DFT results

Formula, Space group, System, Method, Remark, Result
free-standing (001) slab of polar orthorhombic (Pca21) HfO2 with 6 cation layers, -, "bulk P ∥ c, 1×2 cell, 2 × [OH⁻(ads) on the +P face, H⁺(ads) on the −P face] per 52 Å² cell", PBEsol on r2SCAN+rVV10 geometries, not checked against measurements; sensitive to the arrangement of H, vacuum level at the polarization's positive face minus that at its negative face 1.03 eV
mono-H-terminated Si(100)-(2×1) (one H bonded to each dimer atom), -, "etch step (*Ge)2(*GeH)SiH + HCl(g) → (*Ge)2SiHCl + *GeH2 (HCl breaking the Si-Ge dimer bond; Ge in place of three of the site's Si neighbours), 1.18 nm² surface cell", RPBE//r2SCAN+rVV10, not checked against measurements, adsorption energy before reaction (negative if bound) 0.09 eV; reaction energy (from the separated reactants to the product) -0.32 eV
alpha-quartz SiO2, P3221, "As on Si's site next to S on O's site, charge +1", DFT (r2SCAN), such values missed their lab check, initial-state O 1s binding-energy shift from the perfect crystal (one atom 2.2 Å from the defect's centre) 2.13 eV; initial-state O 1s binding-energy shift from the perfect crystal (one atom 2.3 Å from the defect's centre) 2.23 eV; initial-state O 1s binding-energy shift from the perfect crystal (one atom 2.4 Å from the defect's centre) 2.36 eV; initial-state Si 2p binding-energy shift from the perfect crystal (one atom 2.7 Å from the defect's centre) 1.23 eV; initial-state O 1s binding-energy shift from the perfect crystal (one atom 3.1 Å from the defect's centre) 0.99 eV; initial-state Si 2p binding-energy shift from the perfect crystal (one atom 3.2 Å from the defect's centre) 1.17 eV
Ir(111)-(2×2) with 0.25 ML of O in fcc sites, -, "C atom (bonded to H and 2 C; one of 3 alike) of intact adsorbed pyridine, adsorbate coverage of 0.98 per nm²", r2SCAN ΔSCF on r2SCAN+rVV10 geometries, "not checked against measurements; at best metastable, as a reacted form is lower", "core-level C 1s binding-energy shift (relative to C bonded to H and 2 C in gaseous pyridine, 1.39 and 1.39 Å from its heavy neighbours, after adding the adsorbate-free surface's work function) -0.34 eV; initial-state part of the C 1s shift (relative to C bonded to H and 2 C in gaseous pyridine, 1.39 and 1.39 Å from its heavy neighbours, after adding the adsorbate-free surface's work function) 1.73 eV; final-state (screening) part of the C 1s shift (relative to C bonded to H and 2 C in gaseous pyridine, 1.39 and 1.39 Å from its heavy neighbours, after adding the adsorbate-free surface's work function) -2.07 eV"
an isolated pair of neutral Pt and Hg atoms, -, "lowest electronic state found, relative to the separate atoms", scalar-relativistic r2SCAN, not checked against measurements, interaction energy (1 Å apart) 361.9 eV; interaction energy (1.1 Å apart) 231.9 eV
aqueous cleavage of the Si-N bond of Si(NH2)2(OH)-NHSiH3 (a cluster model of silicon nitride) by water (helped by NH4⁺), -, "3 additional explicit H₂O, etchant at 1 mol L⁻¹, associative reaction path", ωB97M-V/C-PCM//B3LYP-D4, this method missed its lab check, "Gibbs energy of the fourth transition state relative to the separated reactants (Si-N breaks, 25 °C) 24.6 kJ/mol; Gibbs energy of the product complex relative to the separated reactants (25 °C) -50.3 kJ/mol"
2H-MoS2, -, "substitutional erbium on the molybdenum site, at the chemical-potential limit giving the lowest formation energy, Δμ(Er) = -5.88 eV, Δμ(Mo) = -2.92 eV (elemental references)", r2SCAN+rVV10 with HSE06 band edges, an unsure finite-size correction; the guest's 4f shell is frozen; not checked against measurements, formation energy with Fermi level at valence band top (charge -3) 6.21 eV
zinc blende AlN doped with 25% Sc on the cation sites, -, "0 GPa, Al36Sc12N48 quasirandom supercell, single configuration", DFT (LDA), -, lattice constant a 4.458 Å
low-density amorphous InGaZnO4 (5.53 g/cm³), -, "In atom (bonded to 5 O; 3.96 Å from the defect) at an O vacancy holding two H (charge 0; as two H on metals; the missing O was bonded to 4 In; nearest metals In at 2.1 Å, In at 2.3 Å, In at 2.3 Å, In at 2.5 Å and Zn at 3.5 Å)", DFT (r2SCAN), not checked against measurements; a learned potential made the glass; the structure isn't a minimum in HSE06; with the core hole its sign may differ, initial-state In 1s binding-energy shift (relative to its element's mean in the defect-free film) 0.18 eV; initial-state In 1s binding-energy shift (relative to the same atom without the defect) 0.00 eV
Al, Fm-3m, "cleavage through a sheet of Cr on Al sites in the (111) plane, Cr areal density 3.63 nm⁻², i.e. 1 per 4 in-plane primitive cells, uncharged cell, interlayer spacing 2.30 Å at the cut", DFT (r2SCAN), this method missed its lab check, "change in the relaxed work of separation per Cr atom (its segregation energy from the crystal to the new surface, negative if it embrittles) 0.16 eV; relative change in the relaxed work of separation (from the pure crystal's) 5.0 %"
4H-SiC, P6_3mc, "substitutional iodine on the carbon site, Wyckoff 2b site, 4-fold coordinated by Si, mean neighbour distance 1.88 Å", hybrid DFT (HSE06), -, zero phonon line (hole capture at charge +2) 1.75 eV; relaxation energy (hole capture at charge +2) 0.44 eV; mean phonon energy (hole capture at charge +2) 73 meV; lower bound on the Huang Rhys factor (hole capture at charge +2) 6.0; classical barrier to nonradiative capture (hole capture at charge +2) 0.99 eV; emission peak if radiative (hole capture at charge +2) 1.32 eV
decomposition of adsorbed CNH2 to adsorbed NH2 and adsorbed atomic carbon on the Cu(111) surface, -, -, rev-vdW-DF2, not checked against measurements, reaction energy (each species adsorbed separately) 1.59 eV
the Σ5 (110)/(7-10)[001] asymmetric tilt grain boundary in bcc W, -, -, LAK + Landauer transport, the same calculation in r2SCAN missed its lab check, specific resistance 1.94 fΩ m²; mean electron reflection probability (incident from the (110) grain) 56.5 %; mean electron reflection probability (incident from the (7-10) grain) 61.2 %; Landauer conductance per area 0.3031 ×10¹⁵ S/m²
SiICH2CHCH2 adsorbed on Si-terminated IrSi(011) (axes b < a < c), -, -, RPBE//rev-vdW-DF2, the same calculation in rev-vdW-DF2 missed its lab check, "formation energy (against CH4(g), SiH4(g), HI(g) and H2(g)) 1.46 eV"
amorphous In-Ga-Zn oxide (In:Ga:Zn = 3:2:1), -, "In atom (with a share of the trapped electrons; neighbours O at 2.13, 2.16, 2.16, 2.29 and 2.30 Å; nearest metal Zn at 2.89 Å; 2.92 Å from the defect) at an O vacancy holding one H (charge -1; as H on metal; the missing O was bonded to 2 In and 2 Ga; nearest metals In at 2.0 Å, In at 2.3 Å, Ga at 2.3 Å, Ga at 2.3 Å and In at 2.9 Å)", DFT (r2SCAN), "not checked against measurements; a learned potential made the glass; it may ionize in a larger cell; metals trap two of the electrons, and in HSE06 such forms are almost never as stable as charge +1; without the cell's charged background, about 0.2 eV higher per unit of positive charge; with the core hole its sign may differ", initial-state In 1s binding-energy shift (relative to its element's mean in the defect-free film) -0.10 eV; initial-state In 1s binding-energy shift (relative to the same atom without the defect) -0.40 eV
a-InGaO (In:Ga = 2:1), -, "In atom (neighbours O at 2.02, 2.07, 2.09, 2.13 and 2.21 Å; nearest metal In at 3.08 Å; 5.3 Å from the defect) at an O vacancy (charge +1; the missing O was bonded to 2 In and 2 Ga; nearest metals Ga at 1.8 Å, Ga at 1.9 Å, In at 2.6 Å, In at 2.9 Å and Ga at 3.4 Å)", DFT (r2SCAN), not checked against measurements; a learned potential made the glass; this method's Ga and In couplings were 30 to 70% too small in two measured radicals; the isotropic part lacks core polarization; this form is never the stable one in HSE06, isotropic ¹¹⁵In hyperfine coupling 60.6 MHz; principal ¹¹⁵In hyperfine value (smallest in size) 57.0 MHz; principal ¹¹⁵In hyperfine value (middle in size) 57.4 MHz; principal ¹¹⁵In hyperfine value (largest in size) 67.4 MHz